Simulation summary

Crystal; Space group; Functional; Result
K2RuONI5; Pnma; r²SCAN+rVV10; "N 2p PDOS per atom integrated over occupied states 2.7; VBM-referenced center of mass of the occupied N 2p partial DOS -8.19 eV; I 5p PDOS per atom integrated over occupied states 5.4; VBM-referenced center of mass of the occupied I 5p partial DOS -1.53 eV"
Hf6CuZn5; Immm; r2SCAN; "Hf 5d PDOS per atom integrated over occupied states 3.5; centroid of the occupied Hf 5d PDOS (EF = 0) -1.90 eV; Cu 3d PDOS per atom integrated over occupied states 9.6; centroid of the occupied Cu 3d PDOS (EF = 0) -3.17 eV; Zn 3d PDOS per atom integrated over occupied states 9.9; centroid of the occupied Zn 3d PDOS (EF = 0) -7.34 eV"
KCuPuBr6; C2/c; r²SCAN+U+rVV10; "K 3p PDOS per atom integrated over occupied states 6.0; centroid of the occupied K 3p PDOS (EF = 0) -13.04 eV; Cu 3d PDOS per atom integrated over occupied states 9.8; centroid of the occupied Cu 3d PDOS (EF = 0) -2.25 eV; Pu 6d PDOS per atom integrated over occupied states 2.1; Pu 5f PDOS per atom integrated over occupied states 5.0"
BiIn4SnSe8; R3m; r²SCAN+rVV10; "Sn 5s PDOS per atom integrated over occupied states 1.8; centroid of the occupied Sn 5s PDOS (EF = 0) -6.29 eV; Sn 5p PDOS per atom integrated over occupied states 1.8; Se 4p PDOS per atom integrated over occupied states 4.5; centroid of the occupied Se 4p PDOS (EF = 0) -3.53 eV"
ScNb6Sn5; R-3m; r2SCAN; "Sn 5p PDOS per atom integrated over occupied states 2.8; centroid of the occupied Sn 5p PDOS (EF = 0) -2.89 eV"
YCrTaO6; P-31c; r²SCAN+U; "Y 4d PDOS per atom integrated over occupied states 1.0; VBM-referenced center of mass of the occupied Y 4d partial DOS -3.48 eV; Cr 3d PDOS per atom integrated over occupied states 3.9; VBM-referenced center of mass of the occupied Cr 3d partial DOS -3.13 eV; Ta 5d PDOS per atom integrated over occupied states 2.3; VBM-referenced center of mass of the occupied Ta 5d partial DOS -4.31 eV"
HoCuP2; P4/nmm; r2SCAN; "Ho 5d PDOS per atom integrated over occupied states 2.3; Cu 3d PDOS per atom integrated over occupied states 9.7; centroid of the occupied Cu 3d PDOS (EF = 0) -3.38 eV; P 3p PDOS per atom integrated over occupied states 3.7; centroid of the occupied P 3p PDOS (EF = 0) -3.52 eV"
ZnSb2F8; C2/m; r²SCAN+rVV10; "Zn 3d PDOS per atom integrated over occupied states 10; VBM-referenced center of mass of the occupied Zn 3d partial DOS -3.76 eV; Sb 5s PDOS per atom integrated over occupied states 1.7; VBM-referenced center of mass of the occupied Sb 5s partial DOS -5.09 eV; Sb 5p PDOS per atom integrated over occupied states 1.1; VBM-referenced center of mass of the occupied Sb 5p partial DOS -4.15 eV"
CaMgRh; Imma; r2SCAN; "Rh 4d PDOS per atom integrated over occupied states 9.0; centroid of the occupied Rh 4d PDOS (EF = 0) -1.82 eV"
SbSF; Pnma; r²SCAN+rVV10; "Sb 5s PDOS per atom integrated over occupied states 1.8; VBM-referenced center of mass of the occupied Sb 5s partial DOS -7.32 eV; Sb 5p PDOS per atom integrated over occupied states 1.7; VBM-referenced center of mass of the occupied Sb 5p partial DOS -3.53 eV; S 3p PDOS per atom integrated over occupied states 4.5; VBM-referenced center of mass of the occupied S 3p partial DOS -2.45 eV"
PbH4Se; Cmcm; r²SCAN+rVV10; "Pb 6s PDOS per atom integrated over occupied states 1.9; VBM-referenced center of mass of the occupied Pb 6s partial DOS -6.94 eV; Pb 6p PDOS per atom integrated over occupied states 1.7; H 1s PDOS per atom integrated over occupied states 1.0; VBM-referenced center of mass of the occupied H 1s partial DOS -5.99 eV; Se 4p PDOS per atom integrated over occupied states 4.6"
Y3Ir2Si2; Pbcm; r2SCAN; "Y 4d PDOS per atom integrated over occupied states 2.0; centroid of the occupied Y 4d PDOS (EF = 0) -2.56 eV; Ir 5d PDOS per atom integrated over occupied states 8.1; centroid of the occupied Ir 5d PDOS (EF = 0) -3.20 eV; Si 3p PDOS per atom integrated over occupied states 3.0; centroid of the occupied Si 3p PDOS (EF = 0) -3.29 eV"
SbTeAt; C2/m; r²SCAN+rVV10; "Te 5p PDOS per atom integrated over occupied states 4.1; VBM-referenced center of mass of the occupied Te 5p partial DOS -2.38 eV; At 6p PDOS per atom integrated over occupied states 5.2; VBM-referenced center of mass of the occupied At 6p partial DOS -1.72 eV"
Ca2Au9Zn2Sn; C222; r2SCAN; "Au 5d PDOS per atom integrated over occupied states 9.8; centroid of the occupied Au 5d PDOS (EF = 0) -4.69 eV; Zn 3d PDOS per atom integrated over occupied states 10; centroid of the occupied Zn 3d PDOS (EF = 0) -7.73 eV; Sn 5s PDOS per atom integrated over occupied states 1.6; centroid of the occupied Sn 5s PDOS (EF = 0) -8.08 eV"
koutekite (Cu5As2); -; r2SCAN; "Cu 3d PDOS per atom integrated over occupied states 9.7; centroid of the occupied Cu 3d PDOS (EF = 0) -3.37 eV; As 4s PDOS per atom integrated over occupied states 1.7; centroid of the occupied As 4s PDOS (EF = 0) -11.83 eV; As 4p PDOS per atom integrated over occupied states 4.2; centroid of the occupied As 4p PDOS (EF = 0) -4.55 eV"
ZrWSi; Pnma; r2SCAN; "Zr 4d PDOS per atom integrated over occupied states 3.2; centroid of the occupied Zr 4d PDOS (EF = 0) -2.55 eV; W 5d PDOS per atom integrated over occupied states 5.1; centroid of the occupied W 5d PDOS (EF = 0) -2.87 eV; Si 3p PDOS per atom integrated over occupied states 2.9; centroid of the occupied Si 3p PDOS (EF = 0) -3.78 eV"
DyV6Sn6; P6/mmm; r2SCAN; "Sn 5p PDOS per atom integrated over occupied states 2.9; centroid of the occupied Sn 5p PDOS (EF = 0) -2.98 eV"
PbBiO(PO4); P-1; r2SCAN; "Bi 6p PDOS per atom integrated over occupied states 1.4; VBM-referenced center of mass of the occupied Bi 6p partial DOS -3.53 eV; P 3p PDOS per atom integrated over occupied states 1.0; VBM-referenced center of mass of the occupied P 3p partial DOS -5.13 eV; O 2p PDOS per atom integrated over occupied states 5.0; VBM-referenced center of mass of the occupied O 2p partial DOS -2.76 eV"
AcNiTcO6; P312; r²SCAN+U; "Ni 3d PDOS per atom integrated over occupied states 8.2; VBM-referenced center of mass of the occupied Ni 3d partial DOS -2.63 eV; Ac 6d PDOS per atom integrated over occupied states 0.9; VBM-referenced center of mass of the occupied Ac 6d partial DOS -3.65 eV; Ac 5f PDOS per atom integrated over occupied states 0.4; VBM-referenced center of mass of the occupied Ac 5f partial DOS -2.95 eV"
CoAu2Sn6; P21/c; r2SCAN; "Sn 5p PDOS per atom integrated over occupied states 2.5; centroid of the occupied Sn 5p PDOS (EF = 0) -3.52 eV"
Rb4U3PuTe8; R-3m; r²SCAN+rVV10; "Rb 4p PDOS per atom integrated over occupied states 6.0; centroid of the occupied Rb 4p PDOS (EF = 0) -12.30 eV; U 6d PDOS per atom integrated over occupied states 2.0; U 5f PDOS per atom integrated over occupied states 3.2; centroid of the occupied U 5f PDOS (EF = 0) -0.56 eV; Pu 6d PDOS per atom integrated over occupied states 2.0"
Pd5Pt2; C2/m; r2SCAN; "Pd 4d PDOS per atom integrated over occupied states 9.2; centroid of the occupied Pd 4d PDOS (EF = 0) -2.70 eV; Pt 5d PDOS per atom integrated over occupied states 8.9; centroid of the occupied Pt 5d PDOS (EF = 0) -3.09 eV"
Hf2ZrSnN; Cmcm; r2SCAN; "Hf 5d PDOS per atom integrated over occupied states 2.9; centroid of the occupied Hf 5d PDOS (EF = 0) -2.55 eV; Zr 4d PDOS per atom integrated over occupied states 2.9; centroid of the occupied Zr 4d PDOS (EF = 0) -2.37 eV; Sn 5s PDOS per atom integrated over occupied states 1.3; centroid of the occupied Sn 5s PDOS (EF = 0) -8.51 eV"
Ba2BiS3; Immm; r²SCAN+rVV10; "Ba 5p PDOS per atom integrated over occupied states 6.0; centroid of the occupied Ba 5p PDOS (EF = 0) -13.10 eV; Bi 6s PDOS per atom integrated over occupied states 1.9; centroid of the occupied Bi 6s PDOS (EF = 0) -10.45 eV; Bi 6p PDOS per atom integrated over occupied states 2.6; S 3p PDOS per atom integrated over occupied states 5.2"